Calculated properties

We ran ωB97M-V//ωB97X-D3(BJ) on gaseous Hf(NMe2)3(OAc) (name: (acetato)tris(dimethylamido)hafnium) and found that its N 2p component of the MO emptied upon vertical ionization is 72 %, its H 1s component of the MO emptied upon vertical ionization is 18 %, its Hf 5d component of the MO emptied upon vertical ionization is 5 % and its RMS radius of the orbital vacated by vertical ionization is 2.1 Å.
When gaseous Ru(CO)2(tBu-dad) (name: dicarbonyl(1,4-di-tert-butyl-1,4-diazabutadiene)ruthenium) is calculated with ωB97M-V//ωB97X-D3(BJ) (remark: a ground state's spin is unsure), the N 2p component of the MO emptied upon vertical ionization is 48 %, the C 2p component of the MO emptied upon vertical ionization is 41 %, the proportion of the orbital vacated on vertical ionisation lying outside the occupied shells of the free atoms is 5 % and the RMS radius of the orbital vacated by vertical ionization is 2.1 Å.